Q: What does r²SCAN+rVV10 give for Sn_3/β-Si3N4(0001) (bare surface) (most stable isomer not lying flat on the surface) (remark: the program warned about an electronic state; the surface is metastable, as it has a lower form)?
A: The minimum Sn-Sn interatomic distance in the cluster is 2.92 angstrom, the minimum distance to surface N atoms is 2.15 angstrom, the net atomic charge summed over the cluster, Bader method is 1.39 e, the net spin magnetization of the cluster by Hirshfeld partitioning is 0.0 μ_B and the adhesion energy of the cluster to the support, without cluster relaxation energy (positive = attractive) is 5.53 eV.